solid C10H36N10Si2 (SMILES CN(C)N[SiH](NN(C)C)N(N(C)C)[SiH](NN(C)C)NN(C)C), molecular crystal, space group P-1, Z = 4 in the primitive cell
functional: r2SCAN-D4//rev-vdW-DF2
remark: the same calculation in rev-vdW-DF2 missed its lab check on differences between like compounds
electronic sublimation energy (no vibrational corrections): 120.2 kJ/mol
estimated sublimation enthalpy ΔH_sub at 298 K (static ΔE_sub − 2RT): 115.2 kJ/mol
van der Waals (D4) contribution to the static-lattice sublimation energy: 74.0 kJ/mol

the sublimation Ga2(C8H15N2)2(Et)4(s) → Ga2(C8H15N2)2(Et)4(g) (C8H15N2 has SMILES CCC(C)N=C1CCC[N-]1), molecular crystal, space group P21/c, 2 formula units per primitive cell, hypothetical packing copied from the Al analogue
functional: r2SCAN+rVV10//rev-vdW-DF2
remark: the same calculation in rev-vdW-DF2 missed its lab check on differences between like compounds
electronic sublimation energy (no vibrational corrections): 167.2 kJ/mol
heat of sublimation at 298 K: 164.4 kJ/mol

solid Al(C7H11N2)(Me)2 (C7H11N2 has SMILES CN(C)Cc1ccc[n-]1), molecular crystal, space group P21/c, 4 formula units per primitive cell
functional: rev-vdW-DF2
remark: this method missed its lab check on differences between like compounds; this functional's sublimation energies depend on the pseudopotentials
electronic sublimation energy (no vibrational corrections): 97.3 kJ/mol
estimated sublimation enthalpy ΔH_sub at 298 K (static ΔE_sub − 2RT): 92.3 kJ/mol
crystal dissociation energy into unrelaxed monomers: 100.1 kJ/mol
single-molecule energy change on optimisation in vacuo from the solid-state geometry: -2.8 kJ/mol

solid W(C10H9)(allyl)(CO)2 (C10H9 has SMILES Cc1cc2cccc[c-]2c1), molecular crystal, space group P21/c, Z = 4 in the primitive cell, hypothetical structure based on the Mo analogue
functional: rev-vdW-DF2
remark: this method missed its lab check on differences between like compounds; this functional's sublimation energies depend on the pseudopotentials
electronic sublimation energy (no vibrational corrections): 115.1 kJ/mol
estimated sublimation enthalpy ΔH_sub at 298 K (static ΔE_sub − 2RT): 110.2 kJ/mol
crystal dissociation energy into unrelaxed monomers: 119.0 kJ/mol
single-molecule energy change on optimisation in vacuo from the solid-state geometry: -3.8 kJ/mol

solid Fe(C8H14NO)2 (C8H14NO has SMILES CC([O-])=CC(C)=NC(C)C), molecular crystal, space group Iba2, 4 formula units per primitive cell
functional: r2SCAN+rVV10//rev-vdW-DF2
remark: the same calculation in rev-vdW-DF2 missed its lab check on differences between like compounds
electronic sublimation energy (no vibrational corrections): 146.3 kJ/mol
estimated sublimation enthalpy ΔH_sub at 298 K (static ΔE_sub − 2RT): 141.3 kJ/mol

solid Mn(C14H23)2 (C14H23 has SMILES CC(C)c1cc(C(C)C)c(C(C)C)[cH-]1), molecular crystal, SG P-1, 1 f.u./primitive cell
functional: r2SCAN-D4//rev-vdW-DF2
remark: the same calculation in rev-vdW-DF2 missed its lab check on differences between like compounds
electronic sublimation energy (no vibrational corrections): 127.0 kJ/mol
estimated sublimation enthalpy ΔH_sub at 298 K (static ΔE_sub − 2RT): 122.0 kJ/mol
van der Waals (D4) contribution to the static-lattice sublimation energy: 95.9 kJ/mol

sublimation In2(C2H6NO)2(Me)4(s) → In2(C2H6NO)2(Me)4(g) (C2H6NO has SMILES CN(C)[O-]), molecular crystal, space group P21/c, Z = 2 in the primitive cell, hypothetical structure based on the Ga analogue
functional: PBE0-D4//rev-vdW-DF2
remark: the same calculation in rev-vdW-DF2 missed its lab check on differences between like compounds; the real compound may be bridged, and far less volatile
electronic sublimation energy (no vibrational corrections): 100.9 kJ/mol
heat of sublimation at 298 K: 96.0 kJ/mol
van der Waals (D4) contribution to the static-lattice sublimation energy: 102.0 kJ/mol

sublimation In2(NMe2)4(Me)2(s) → In2(NMe2)4(Me)2(g), molecular crystal, P21/c, Z = 4 per primitive cell, hypothetical packing taken from the Ga analogue, ordered model of a disordered structure
functional: rev-vdW-DF2
remark: this method missed its lab check on differences between like compounds; the real compound may be bridged, and far less volatile; this functional's sublimation energies depend on the pseudopotentials
electronic sublimation energy (no vibrational corrections): 113.5 kJ/mol
estimated sublimation enthalpy ΔH_sub at 298 K (static ΔE_sub − 2RT): 108.5 kJ/mol
crystal dissociation energy into unrelaxed monomers: 116.7 kJ/mol
single-molecule energy change on optimisation in vacuo from the solid-state geometry: -3.3 kJ/mol

solid Rh(nbd)(C5H5), molecular crystal, space group C2/c, 8 formula units per primitive cell, hypothetical packing copied from the Co analogue, an ordered model of a disordered crystal
functional: PBE0-D4//rev-vdW-DF2
remark: the same calculation in rev-vdW-DF2 missed its lab check on differences between like compounds
electronic sublimation energy (no vibrational corrections): 88.2 kJ/mol
estimated sublimation enthalpy ΔH_sub at 298 K (static ΔE_sub − 2RT): 83.3 kJ/mol
van der Waals (D4) contribution to the static-lattice sublimation energy: 97.6 kJ/mol

solid C8H24N4O4Si (SMILES CN(C)O[Si](ON(C)C)(ON(C)C)ON(C)C), molecular crystal, space group P21/c, Z = 4 in the primitive cell
functional: r2SCAN+rVV10//rev-vdW-DF2
remark: the same calculation in rev-vdW-DF2 missed its lab check on differences between like compounds
electronic sublimation energy (no vibrational corrections): 117.8 kJ/mol
estimated sublimation enthalpy ΔH_sub at 298 K (static ΔE_sub − 2RT): 112.8 kJ/mol

solid Cd(Me)2, molecular crystal, space group P21/c, Z = 4 in the primitive cell
functional: rev-vdW-DF2
remark: this method missed its lab check on differences between like compounds; this functional's sublimation energies depend on the pseudopotentials
electronic sublimation energy (no vibrational corrections): 48.7 kJ/mol
heat of sublimation at 298 K: 43.7 kJ/mol
crystal dissociation energy into unrelaxed monomers: 49.2 kJ/mol
single-molecule energy change on optimisation in vacuo from the solid-state geometry: -0.5 kJ/mol

solid W(C5Me5)(C4H6)(NO) (C4H6 has SMILES C=CC=C), molecular crystal, space group P21/c, Z = 4 in the primitive cell, hypothetical structure based on the Mo analogue
functional: rev-vdW-DF2
remark: this method missed its lab check on differences between like compounds; this functional's sublimation energies depend on the pseudopotentials
electronic sublimation energy (no vibrational corrections): 117.9 kJ/mol
estimated sublimation enthalpy ΔH_sub at 298 K (static ΔE_sub − 2RT): 112.9 kJ/mol
crystal dissociation energy into unrelaxed monomers: 122.7 kJ/mol
single-molecule energy change on optimisation in vacuo from the solid-state geometry: -4.9 kJ/mol

solid Al(thf)Cl3, molecular crystal, space group P21, hypothetical packing copied from the Ga analogue
functional: r2SCAN-D4//rev-vdW-DF2
remark: the same calculation in rev-vdW-DF2 missed its lab check on differences between like compounds
electronic sublimation energy (no vibrational corrections): 96.3 kJ/mol
heat of sublimation at 298 K: 91.7 kJ/mol
van der Waals (D4) contribution to the static-lattice sublimation energy: 41.1 kJ/mol

solid Cu(C9H15N2)2 (C9H15N2 has SMILES CCN=C(C)C=C1CCC[N-]1), molecular crystal, space group C2/c, Z = 2 in the primitive cell
functional: r2SCAN-D4//rev-vdW-DF2
remark: the same calculation in rev-vdW-DF2 missed its lab check on differences between like compounds
electronic sublimation energy (no vibrational corrections): 127.2 kJ/mol
heat of sublimation at 298 K: 123.5 kJ/mol
van der Waals (D4) contribution to the static-lattice sublimation energy: 84.4 kJ/mol

solid-to-gas transition of ZnCl2, layer structure, SG P42/nmc, 2 f.u./primitive cell
functional: rev-vdW-DF2
remark: this method missed its lab check on differences between like compounds; this functional's sublimation energies depend on the pseudopotentials
electronic sublimation energy (no vibrational corrections): 132.2 kJ/mol
heat of sublimation at 298 K: 128.7 kJ/mol

solid Ta(C5H15N2Si)2(C7H7)(NtBu) (C5H15N2Si has SMILES CN(C)[N-][Si](C)(C)C, C7H7 has SMILES [CH2-]c1ccccc1), molecular crystal, space group P21/c, Z = 4 in the primitive cell
functional: r2SCAN-D4//rev-vdW-DF2
remark: the same calculation in rev-vdW-DF2 missed its lab check on differences between like compounds
electronic sublimation energy (no vibrational corrections): 130.8 kJ/mol
estimated sublimation enthalpy ΔH_sub at 298 K (static ΔE_sub − 2RT): 125.9 kJ/mol
van der Waals (D4) contribution to the static-lattice sublimation energy: 91.8 kJ/mol

sublimation 1/2 Ga2(C7H10NO)2(Me)4(s) → GaC9H16NO(g) (C7H10NO has SMILES [O-]N=C1CC2CCC1C2), molecular crystal, space group C2/c, Z = 2 in the primitive cell
functional: rev-vdW-DF2
remark: this method missed its lab check on differences between like compounds; this functional's sublimation energies depend on the pseudopotentials
electronic sublimation energy (no vibrational corrections): 164.7 kJ/mol
estimated sublimation enthalpy ΔH_sub at 298 K (static ΔE_sub − 2RT): 159.7 kJ/mol

solid Au(C11H20N2)(Me) (C11H20N2 has SMILES CC(C)(C)n1[c-][n+](C(C)(C)C)cc1), molecular crystal, space group P21/c, Z = 8 in the primitive cell
functional: r2SCAN+rVV10//rev-vdW-DF2
remark: the same calculation in rev-vdW-DF2 missed its lab check on differences between like compounds
electronic sublimation energy (no vibrational corrections): 123.3 kJ/mol
estimated sublimation enthalpy ΔH_sub at 298 K (static ΔE_sub − 2RT): 118.3 kJ/mol

solid Mo(C8H12Ge)(CO)3 (C8H12Ge has SMILES [CH2-][Ge]([CH3])([CH3])[c]1cc[cH-]c1), molecular crystal, space group P-1, Z = 4 in the primitive cell
functional: r2SCAN-D4//rev-vdW-DF2
remark: the same calculation in rev-vdW-DF2 missed its lab check on differences between like compounds
electronic sublimation energy (no vibrational corrections): 93.3 kJ/mol
estimated sublimation enthalpy ΔH_sub at 298 K (static ΔE_sub − 2RT): 88.4 kJ/mol
van der Waals (D4) contribution to the static-lattice sublimation energy: 60.0 kJ/mol

solid CCl3F3Si (SMILES FC(F)(F)[Si](Cl)(Cl)Cl), molecular crystal, space group C2/m, Z = 2 in the primitive cell
functional: r2SCAN-D4//rev-vdW-DF2
remark: the same calculation in rev-vdW-DF2 missed its lab check on differences between like compounds
electronic sublimation energy (no vibrational corrections): 45.5 kJ/mol
heat of sublimation at 298 K: 40.6 kJ/mol
van der Waals (D4) contribution to the static-lattice sublimation energy: 29.7 kJ/mol

BiBr3 in the solid state, molecular crystal, space group P21/c, Z = 4 in the primitive cell
functional: rev-vdW-DF2
remark: this method missed its lab check on differences between like compounds; the crystal's bond lengths may be wrong, to judge by measurements; the molecule's bonding changes as it leaves the crystal; this functional's sublimation energies depend on the pseudopotentials
electronic sublimation energy (no vibrational corrections): 130.5 kJ/mol
heat of sublimation at 298 K: 125.6 kJ/mol
crystal dissociation energy into unrelaxed monomers: 238.5 kJ/mol
single-molecule energy change on optimisation in vacuo from the solid-state geometry: -108.0 kJ/mol

Zn(C10H22N2)Cl2(s) (C10H22N2 = CN(C)C1CCCCC1N(C)C in SMILES notation), molecular solid with P21/c symmetry, 4-formula-unit primitive cell, idealized ordered version of a disordered crystal
functional: rev-vdW-DF2
remark: this method missed its lab check on differences between like compounds; this functional's sublimation energies depend on the pseudopotentials
electronic sublimation energy (no vibrational corrections): 140.7 kJ/mol
estimated sublimation enthalpy ΔH_sub at 298 K (static ΔE_sub − 2RT): 135.8 kJ/mol
crystal dissociation energy into unrelaxed monomers: 151.6 kJ/mol
single-molecule energy change on optimisation in vacuo from the solid-state geometry: -10.9 kJ/mol

sublimation 1/2 Ti2(C6H15NSi)2(NMe2)4(s) → TiC10H27N3Si(g) (C6H15NSi has SMILES CC[Si]([N-2])(CC)CC), molecular crystal, space group P21/c, Z = 2 in the primitive cell
functional: rev-vdW-DF2
remark: this method missed its lab check on differences between like compounds; this functional's sublimation energies depend on the pseudopotentials
electronic sublimation energy (no vibrational corrections): 294.5 kJ/mol
heat of sublimation at 298 K: 291.0 kJ/mol

sublimation In2(C5H9O2)2(Et)4(s) → In2(C5H9O2)2(Et)4(g) (C5H9O2 has SMILES [O-]CC1CCCO1), molecular crystal, space group P21/c, Z = 4 in the primitive cell, hypothetical structure based on the Al analogue
functional: PBE0-D4//rev-vdW-DF2
remark: the same calculation in rev-vdW-DF2 missed its lab check on differences between like compounds
electronic sublimation energy (no vibrational corrections): 114.9 kJ/mol
estimated sublimation enthalpy ΔH_sub at 298 K (static ΔE_sub − 2RT): 109.9 kJ/mol
van der Waals (D4) contribution to the static-lattice sublimation energy: 126.9 kJ/mol

solid C9H27ClSi4 (SMILES C[Si](C)(C)[Si](Cl)([Si](C)(C)C)[Si](C)(C)C), molecular crystal, space group Pa-3, 8 formula units per primitive cell
functional: r2SCAN+rVV10//rev-vdW-DF2
remark: the same calculation in rev-vdW-DF2 missed its lab check on differences between like compounds
electronic sublimation energy (no vibrational corrections): 94.2 kJ/mol
estimated sublimation enthalpy ΔH_sub at 298 K (static ΔE_sub − 2RT): 89.2 kJ/mol

solid Al(CH2tBu)2(acac) (CH2tBu has SMILES CC(C)(C)[CH2-]), molecular crystal, space group P-1, Z = 2 in the primitive cell, hypothetical structure based on the In analogue
functional: PBE0-D4//rev-vdW-DF2
remark: the same calculation in rev-vdW-DF2 missed its lab check on differences between like compounds
electronic sublimation energy (no vibrational corrections): 95.1 kJ/mol
estimated sublimation enthalpy ΔH_sub at 298 K (static ΔE_sub − 2RT): 90.1 kJ/mol
van der Waals (D4) contribution to the static-lattice sublimation energy: 106.3 kJ/mol

solid Mo(C5H12N2S)2(CO)4 (C5H12N2S has SMILES CN(C)C(=S)N(C)C), molecular crystal, space group P-1, Z = 2 in the primitive cell
functional: rev-vdW-DF2
remark: this method missed its lab check on differences between like compounds; this functional's sublimation energies depend on the pseudopotentials
electronic sublimation energy (no vibrational corrections): 177.8 kJ/mol
estimated sublimation enthalpy ΔH_sub at 298 K (static ΔE_sub − 2RT): 172.8 kJ/mol
crystal dissociation energy into unrelaxed monomers: 188.7 kJ/mol
single-molecule energy change on optimisation in vacuo from the solid-state geometry: -11.0 kJ/mol

solid Ga(py)I3, molecular crystal, space group P-1, Z = 2 in the primitive cell
functional: rev-vdW-DF2
remark: this method missed its lab check on differences between like compounds; this functional's sublimation energies depend on the pseudopotentials
electronic sublimation energy (no vibrational corrections): 120.9 kJ/mol
heat of sublimation at 298 K: 115.7 kJ/mol
crystal dissociation energy into unrelaxed monomers: 124.1 kJ/mol
single-molecule energy change on optimisation in vacuo from the solid-state geometry: -3.2 kJ/mol

solid Sn(C5H11)2Cl2 (C5H11 has SMILES [CH2-]CCCC), molecular crystal, space group P212121, 4 formula units per primitive cell, an ordered model of a disordered crystal
functional: rev-vdW-DF2
remark: this method missed its lab check on differences between like compounds; this functional's sublimation energies depend on the pseudopotentials
electronic sublimation energy (no vibrational corrections): 127.5 kJ/mol
estimated sublimation enthalpy ΔH_sub at 298 K (static ΔE_sub − 2RT): 122.6 kJ/mol
crystal dissociation energy into unrelaxed monomers: 165.3 kJ/mol
single-molecule energy change on optimisation in vacuo from the solid-state geometry: -37.8 kJ/mol

solid Cu(C7H11N2)(C6H12) (C7H11N2 has SMILES CC([NH-])=CC1=NCCC1, C6H12 has SMILES C=CC(C)(C)C), crystallizing as discrete molecules in P212121, with Z = 4 for the primitive cell
functional: PBE0-D4//rev-vdW-DF2
remark: the same calculation in rev-vdW-DF2 missed its lab check on differences between like compounds
electronic sublimation energy (no vibrational corrections): 101.8 kJ/mol
estimated sublimation enthalpy ΔH_sub at 298 K (static ΔE_sub − 2RT): 96.8 kJ/mol
van der Waals (D4) contribution to the static-lattice sublimation energy: 112.2 kJ/mol

solid Zr(C15H28N3)(hmds)(NMe2)2 (C15H28N3 has SMILES CN(C)C(=NC1CCCCC1)[N-]C1CCCCC1), molecular crystal, space group P-1, Z = 2 in the primitive cell
functional: r2SCAN+rVV10//rev-vdW-DF2
remark: the same calculation in rev-vdW-DF2 missed its lab check on differences between like compounds
electronic sublimation energy (no vibrational corrections): 166.2 kJ/mol
estimated sublimation enthalpy ΔH_sub at 298 K (static ΔE_sub − 2RT): 161.2 kJ/mol

sublimation Sn3(Me)6S3(s) → Sn3(Me)6S3(g), molecular crystal, space group P21/c, Z = 8 in the primitive cell
functional: r2SCAN-D4//rev-vdW-DF2
remark: the same calculation in rev-vdW-DF2 missed its lab check on differences between like compounds
electronic sublimation energy (no vibrational corrections): 108.1 kJ/mol
estimated sublimation enthalpy ΔH_sub at 298 K (static ΔE_sub − 2RT): 103.2 kJ/mol
van der Waals (D4) contribution to the static-lattice sublimation energy: 66.7 kJ/mol